Simulation summary

Within r²SCAN, MnFeNiGa in #216 is found to have a density of states within about 0.4 eV of the Fermi level of 0.636 states/eV per atom, a spin polarisation near the Fermi level of 52.80 %, a largest spin moment on one atom of 3.184 μB and an orbital moment of the most magnetic element of 0.019 μB.
Within r²SCAN, a neutral missing Ni atom (V_Ni) in Ni₂SnSb in #187 (32-atom supercell) is found to have a density of states within about 0.4 eV of the Fermi level of 0.473 states/eV per atom.
Pt₂S₃Te in #1 was studied in r²SCAN+D3(BJ), where its density of states within about 0.4 eV of the Fermi level equals 0.177 states/eV per atom.
Within r²SCAN, a neutral missing La atom (V_La) in La₂YSb₂ in #127 (30-atom supercell) is found to have a density of states within about 0.4 eV of the Fermi level of 0.739 states/eV per atom.
Sc₃Bi₂Se in #12 was studied in r²SCAN+SOC, where its density of states within about 0.4 eV of the Fermi level equals 0.458 states/eV per atom.
Within r²SCAN, a neutral Ni-on-Co antisite in CoNi3 in P-6m2 (36-atom cell) is found to have a density of states within about 0.4 eV of the Fermi level of 1.194 states/eV per atom, a spin polarisation near the Fermi level of -74.14 %, a net spin moment of the cell of 33.81 μB and a largest spin moment on one atom of 1.970 μB.
Sc₂Pt₄AlGe in #38 was studied in vdW-DF-C09, where its density of states within about 0.4 eV of the Fermi level equals 0.320 states/eV per atom.
Within HSE06, F substituting for B (6-fold site) in Ru2B3 in P63/mmc (1 in 24) is found to have a density of states within about 0.4 eV of the Fermi level of 0.233 states/eV per atom.
Within TASK, a neutral Al vacancy in TaIrCoAl in P4mm (32-atom cell) is found to have a density of states within about 0.4 eV of the Fermi level of 0.633 states/eV per atom.
Within vdW-DF3-opt1, Ba4Sr2AlGaO2 in I4/mmm is found to have a density of states within about 0.4 eV of the Fermi level of 0.667 states/eV per atom, a shear modulus (Hill average) of 22.70 GPa, a Young's modulus (Hill average) of 57.12 GPa, a Poisson's ratio (Hill average) of 0.259, a longitudinal speed of sound in a polycrystal of 3.821 km/s and a transverse speed of sound in a polycrystal of 2.181 km/s.
Pb substituting for Ge (site 3 of 4) in GeSiC in P1 (1 in 8) was studied in LDA, where its density of states within about 0.4 eV of the Fermi level equals 0.153 states/eV per atom.
Ag substituting for Mg in MgRhZn in I4mm (1 in 9) was studied in WC, where its density of states within about 0.4 eV of the Fermi level equals 0.306 states/eV per atom.